First-principles data

SrPdAgSb2 (I-4m2)
functional: r2SCAN+rVV10
electronic DOS at the Fermi energy: 0.24 per eV per atom

cubic SrPtP (P213)
functional: DFT-r2SCAN
electronic DOS at the Fermi energy: 0.23 per eV per atom